[DFT (r2SCAN)] FeGaPtRh (space group I-4m2): dNN(Fe–Pt) = 2.65 Å, dNN(Fe–Rh) = 2.65 Å, dNN(Rh–Ga) = 2.65 Å
[r²SCAN+rVV10] Br2I2Ta (space group Immm): dNN(Ta–Br) = 2.47 Å, dNN(Ta–I) = 2.75 Å
[r²SCAN+U+rVV10] CuAsBrCl6 (space group P1): dNN(As–Cl) = 2.17 Å, dNN(Cu–Cl) = 2.24 Å, dNN(Br–Cl) = 2.35 Å
[DFT (r2SCAN)] CePdSbH (space group P3m1): dNN(Pd–H) = 1.74 Å, dNN(Ce–H) = 2.64 Å, dNN(Pd–Sb) = 2.66 Å
[DFT (r2SCAN)] Ir2Sn2Sr (space group P4/nmm): dNN(Ir–Sn) = 2.65 Å, dNN(Sr–Sn) = 3.43 Å
[DFT (r2SCAN)] CoGa2Y5 (space group Pbam): dNN(Y–Co) = 2.75 Å, dNN(Y–Ga) = 3.03 Å
[DFT (r2SCAN)] Al2In5Zr4 (space group P2/m): dNN(Al–Al) = 2.62 Å, dNN(In–Al) = 2.83 Å, dNN(Zr–Al) = 2.93 Å, dNN(In–In) = 2.96 Å
[DFT (r2SCAN)] Cu2In2O5 (space group P2/c): dNN(Cu–O) = 1.92 Å, dNN(In–O) = 2.13 Å
[DFT (r2SCAN)] La3Mg2Cu4 (space group C2/m): dNN(Cu–Cu) = 2.62 Å, dNN(Mg–Cu) = 2.71 Å, dNN(La–Cu) = 2.84 Å
[DFT (r2SCAN)] LiNbO3 (space group R3m): dNN(Nb–O) = 1.86 Å, dNN(Li–O) = 2.01 Å
[DFT (r2SCAN)] BNdPt3 (space group P4mm): dNN(Pt–B) = 2.09 Å, dNN(Nd–Pt) = 2.90 Å
[DFT (r2SCAN)] Y2PdGa (space group Amm2): dNN(Pd–Ga) = 2.79 Å, dNN(Y–Ga) = 2.99 Å, dNN(Y–Pd) = 3.01 Å
[r²SCAN+rVV10] AsAuRb2 (space group Cmcm): dNN(Au–As) = 2.50 Å, dNN(Rb–As) = 3.49 Å
[r²SCAN+U+rVV10] BiCsI8Mn2 (space group R-3): dNN(Mn–I) = 2.63 Å, dNN(Bi–I) = 3.08 Å, dNN(Cs–I) = 4.20 Å
[r²SCAN+rVV10] GaS3Sb (space group Pnma): dNN(Ga–S) = 2.22 Å, dNN(Sb–S) = 2.44 Å
[DFT (r2SCAN)] Ca3ScSe4 (space group P4/mmm): dNN(Sc–Se) = 2.79 Å, dNN(Ca–Se) = 2.86 Å